monoclinic ZrO2 (space group P21/c), C on O's site next to Nb on Zr's site, charge +3, at a 3-fold site of O, C1 symmetry, local vibrational mode: the only one by DFT (r2SCAN) (remark: its lab check passed, but had no case like this) => vibrational frequency in the harmonic approximation 920 1/cm, harmonic frequency with ¹³C substituted for ¹²C at the defect C atom 893 1/cm
zinc-blende CdTe (space group F-43m), vacancy of Cd, in its lowest form at each charge by hybrid DFT (HSE06) (remark: not checked against measurements) => defect relaxation volume for q = 0 -5.8 Å3, min. slope of formation energy vs. (001) biaxial tensile strain across orientational variants of the defect, charge 0 -16 meV/%, maximum dE_f/dε over defect orientations for biaxial tensile strain in the (001) plane, charge state 0 62 meV/%, strain sensitivity of the defect formation energy under [110] uniaxial tensile stress, signed minimum over orientations (q = 0) -8 meV/%, rate of change of the formation energy with uniaxial-stress tensile strain along [110], q = 0, highest value over orientations 46 meV/%
an Al vacancy near the interface of SiO2 on the polar faces of Al0.25Ga0.75N, 0.6 Å into the Al0.25Ga0.75N from interface 1, the metal face, (0001), of Al0.25Ga0.75N against SiO2, at a site bonded to 3 N + 1 O by TASK (remark: one site in one model; the defect moves or rebonds away from this site; includes a wider rearrangement of the stack; not converged with the cell's size; the same calculation in HSE06 missed its lab check) => +3/+2 CTL relative to the Al0.25Ga0.75N VBM 0.83 eV
dried amorphous SiO2 surface with strained, exposed Si and a free OH density of 1.4 nm⁻², N atom (bonded to 2 H and C, and to Si of the surface; donating an H bond to O) of intact adsorbed (3-aminopropyl)triethoxysilane, surface coverage 0.69 nm⁻² by HSE06 ΔSCF on r²SCAN+rVV10 geometries (remark: its lab check passed, but had no case like this; one small patch, and a learned potential made the glass; the surface is metastable, as it has a lower form) => N 1s BE (vs. E_vac of the adsorbate-free surface, one-point calibration to experiment) 407.02 eV
the gas-phase ligand exchange SiH2Br2 + SiH4 → SiH3Br + SiH3Br by CCSD(T)//ωB97X-D3(BJ) (remark: not checked against measurements; its basis overbinds saddles with such heavy atoms, so the barrier is probably too low) => 298 K activation enthalpy for the singlet channel measured from the separated-reactant asymptote 179.0 kJ/mol
NH3-assisted hydrolysis of the Ge-H bond in GeH2(GeH3)-H, a Ge cluster model, in water, microsolvated by 3 additional H2O, c(etchant) = 1 mol/L, direct path without an adduct by ωB97M-V/C-PCM//B3LYP-D4 (remark: this method missed its lab check; the change with temperature is unreliable; ωB97M-V's barriers for Ge and SiGe are far above those from measured etch rates) => decadic logarithm of the Eyring–Polanyi rate per bond in s⁻¹ at 80 °C with etchant at 1 mol dm⁻³ -12.1
a-In-Ga-O (cation ratio In:Ga = 2:1), O atom (bonded to 2 In and 1 Ga; 3.23 Å from the defect) at interstitial H (charge +1; as a hydroxyl; nearest metals In at 2.5 Å, In at 2.5 Å, In at 2.8 Å, In at 3.0 Å and In at 3.1 Å) by DFT (r2SCAN) (remark: such values missed their lab check; a learned potential made the glass) => electric quadrupole coupling constant C_Q of the O-17 nucleus 3.76 MHz, quadrupolar asymmetry parameter ηQ 0.66
nitrided SiO2 on the 4H-SiC{0001} faces, O atom (bonded to 3 Si at 1.75 to 1.76 Å; 4.2 Å from the defect's centre; 3.1 Å into the amorphous SiO2 from the interface at the Si face (0001) of 4H-SiC) at an O vacancy (charge +1; spin moment 1 μB; 5.4 Å into the amorphous SiO2 from the interface at the C face (000-1) of 4H-SiC) in a stack by HSE06 ΔSCF (remark: atoms' shifts narrowly missed their lab check; one small model of the interface; the mean of any spin-split line; the carrier is trapped on other atoms nearby; not converged with the cell's size) => O 1s core-level shift relative to the same atom in the defect-free structure 2.69 eV
initially bare Ag(111), after adsorbing 4.6 N per nm², removal of one surface atom as Ag(g), 0.86 nm² cell by RPBE//r²SCAN+rVV10 (remark: not checked against measurements; a rebuilt layer, which a real surface needn't reach; an upper bound; r2SCAN+rVV10's magnetism here may be an artefact) => lowest removal energy found among the sites, with any ligands supplied by the surface 1.36 eV
a free-standing (0001) film of 7 cation layers cut from wurtzite (P63mc) ZnO, 2×2 cell, with 2 × (OH⁻ added on the positive face and H⁺ added on the negative face), doped with 2 N for O and 1 O vacancy per 36 Å² cell, dopants in the outermost cation layer at the polarization's positive face by PBEsol on r²SCAN+rVV10 geometries (remark: not checked against measurements; sensitive to the arrangement of H) => doping-induced shift of the vacuum level at the positive polar face relative to that at the negative polar face 0.48 eV
α-alumina, O–La complex (O_{i}–La_{Al}), charge 0, C1 symmetry, local vibrational mode: the 2nd highest of 2, mainly a stretch of Al-O by RPBE at r²SCAN's lattice (remark: its lab check passed, but had no case like this; may lie within the host's longitudinal optical band) => vibrational frequency in the harmonic approximation 893 1/cm
amorphous In-Zn oxide (In:Zn = 1:5), Zn atom (bonded to 4 O; 2.92 Å from the defect) at an O vacancy (charge +2; the missing O was bonded to 2 In and 2 Zn; nearest metals Zn at 2.3 Å, Zn at 2.4 Å, In at 2.4 Å, In at 2.7 Å and Zn at 2.9 Å) by DFT (r2SCAN) (remark: not checked against measurements; a learned potential made the glass; without the cell's charged background, about 0.2 eV higher per unit of positive charge; with the core hole its sign may differ) => Zn 1s XPS binding energy shift (initial-state approximation) referenced to the mean of all Zn sites in the defect-free film 0.09 eV, Zn 1s binding energy shift in the initial-state approximation, relative to the same atom without the defect 0.15 eV
cubic GaP (gallium phosphide) (space group F-43m, cubic), P primary knock-on atom (PKA), PKA bonded to 4 Ga, 144-atom supercell, T = 0 K, recoil about 3° off [-1-1-1] and 3° from the direction to a bonded neighbor, impact parameter 0.1 Å with the Ga atom 2.4 Å ahead, single trajectory at a PKA energy of 14.3 eV by PBEsol on r²SCAN geometries (remark: not checked against measurements) => stored energy of the relaxed damage 5.56 eV
gas-phase abstraction Sc(N(CH3)2)3 + O → Sc(CH3NCH2)(N(CH3)2)2 + OH by ωB97X-D3(BJ) => q_Hirshfeld(Sc) in product 1 0.60 e, length of the newly formed O–H bond in the second product 0.98 angstrom, MBO(O–H) for the new bond in the second product 0.99, O Hirshfeld charge (product 2) -0.17 e
TiAlN2 (space group I41/amd), In migration by the interstitial mechanism, an ordered alloy by RPBE on r²SCAN geometries (remark: not checked against measurements) => migration barrier in all three dimensions 2.79 eV, transition-state solution energy of In, highest saddle, vs. elemental bulk In 14.84 eV
4H-silicon carbide (space group P63mc, hexagonal), N–Cl complex (N_{C}–Cl_{C}), ground-state configuration in each charge state by DD-r²SCAN (remark: not checked against measurements) => defect relaxation volume for q = 0 13.4 Å3, rate of change of formation energy with (001) in-plane biaxial tensile strain at charge 0 -385 meV/%, strain sensitivity of the defect formation energy under [100] uniaxial tensile stress, signed minimum over orientations (q = 0) -265 meV/%, rate of change of the formation energy with uniaxial-stress tensile strain along [100], q = 0, highest value over orientations -85 meV/%